Calculated properties

Sr₂RhPdAl₆ [R3̄m] / r2SCAN meta-GGA / reflectance at 450 nm 52 % / reflectance at 550 nm 55 % / reflectance at 633 nm 51 % / reflectance at 650 nm 51 %